First-principles data

DFT (PBEsol) run on rock-salt sodium fluoride, point defect V_Na[0], 32-atom cell, F-rich growth conditions finished: formation energy = 0.76 eV
DFT (PBEsol) run on Y4InN5(010) slab in #71, thickness t = 4.8 Å finished: electron affinity = 2.29 eV